Task: estimate the r2SCAN result for LiPa2O5 (C2/c).
Answer: plasma frequency 0.41 eV, rms Fermi velocity 0.59 ×10⁵ m/s, resistivity times mean free path 182 ×10⁻¹⁶ Ω m², lowest plasma frequency 0.25 eV, highest plasma frequency 0.57 eV and resistivity times mean free path along best axis 103 ×10⁻¹⁶ Ω m²

Q: What does r2SCAN give for Fe7P4 (P-6m2)?
A: The plasma frequency is 0.98 eV, the rms Fermi velocity is 1.16 ×10⁵ m/s, the resistivity times mean free path is 64.7 ×10⁻¹⁶ Ω m², the lowest plasma frequency is 0.89 eV, the highest plasma frequency is 1.02 eV and the resistivity times mean free path along best axis is 59.3 ×10⁻¹⁶ Ω m².

Q: What does r2SCAN give for Pd12Sn3Ge (P4/mmm)?
A: The plasma frequency is 1.86 eV, the rms Fermi velocity is 2.87 ×10⁵ m/s, the resistivity times mean free path is 50.2 ×10⁻¹⁶ Ω m², the lowest plasma frequency is 1.79 eV, the highest plasma frequency is 1.90 eV and the resistivity times mean free path along best axis is 49.6 ×10⁻¹⁶ Ω m².

Task: estimate the r2SCAN result for Mg4Zr5 (I4/mmm).
Answer: plasma frequency 2.32 eV, rms Fermi velocity 2.44 ×10⁵ m/s, resistivity times mean free path 24.0 ×10⁻¹⁶ Ω m², lowest plasma frequency 2.12 eV, highest plasma frequency 2.68 eV and resistivity times mean free path along best axis 18.6 ×10⁻¹⁶ Ω m²

Q: What does r2SCAN give for La2MnPt4Sb3 (P-4m2)?
A: The plasma frequency is 2.30 eV, the rms Fermi velocity is 3.19 ×10⁵ m/s, the resistivity times mean free path is 34.3 ×10⁻¹⁶ Ω m², the lowest plasma frequency is 2.21 eV, the highest plasma frequency is 2.34 eV and the resistivity times mean free path along best axis is 32.9 ×10⁻¹⁶ Ω m².

Q: What does r2SCAN give for Zr4FeRh (I422)?
A: The plasma frequency is 2.81 eV, the rms Fermi velocity is 2.40 ×10⁵ m/s, the resistivity times mean free path is 16.9 ×10⁻¹⁶ Ω m², the lowest plasma frequency is 2.79 eV, the highest plasma frequency is 2.85 eV and the resistivity times mean free path along best axis is 16.8 ×10⁻¹⁶ Ω m².

Q: What does r2SCAN give for Y4Ni3Rh (Pmm2)?
A: The plasma frequency is 3.64 eV, the rms Fermi velocity is 3.80 ×10⁵ m/s, the resistivity times mean free path is 15.3 ×10⁻¹⁶ Ω m², the lowest plasma frequency is 2.38 eV, the highest plasma frequency is 4.19 eV and the resistivity times mean free path along best axis is 11.8 ×10⁻¹⁶ Ω m².

Task: estimate the r2SCAN result for Mg5In4Al (P4/mmm).
Answer: plasma frequency 8.82 eV, rms Fermi velocity 13.2 ×10⁵ m/s, resistivity times mean free path 8.79 ×10⁻¹⁶ Ω m², lowest plasma frequency 8.78 eV, highest plasma frequency 8.91 eV and resistivity times mean free path along best axis 8.60 ×10⁻¹⁶ Ω m²

Q: What does r2SCAN give for BaPF (Cmcm)?
A: The plasma frequency is 3.27 eV, the rms Fermi velocity is 6.76 ×10⁵ m/s, the resistivity times mean free path is 38.1 ×10⁻¹⁶ Ω m², the lowest plasma frequency is 0.09 eV, the highest plasma frequency is 5.35 eV and the resistivity times mean free path along best axis is 16.7 ×10⁻¹⁶ Ω m².

Q: What does r2SCAN give for V3WAl (P-1)?
A: The plasma frequency is 2.14 eV, the rms Fermi velocity is 1.77 ×10⁵ m/s, the resistivity times mean free path is 20.6 ×10⁻¹⁶ Ω m², the lowest plasma frequency is 1.87 eV, the highest plasma frequency is 2.31 eV and the resistivity times mean free path along best axis is 18.1 ×10⁻¹⁶ Ω m².

Q: What does r2SCAN give for LaNi2GaP (P4/nmm)?
A: The plasma frequency is 4.32 eV, the rms Fermi velocity is 4.55 ×10⁵ m/s, the resistivity times mean free path is 12.7 ×10⁻¹⁶ Ω m², the lowest plasma frequency is 3.65 eV, the highest plasma frequency is 4.62 eV and the resistivity times mean free path along best axis is 11.1 ×10⁻¹⁶ Ω m².

Task: estimate the r2SCAN result for Au6Zn2Al (C2/m).
Answer: plasma frequency 6.62 eV, rms Fermi velocity 11.9 ×10⁵ m/s, resistivity times mean free path 14.0 ×10⁻¹⁶ Ω m², lowest plasma frequency 6.07 eV, highest plasma frequency 6.88 eV and resistivity times mean free path along best axis 13.2 ×10⁻¹⁶ Ω m²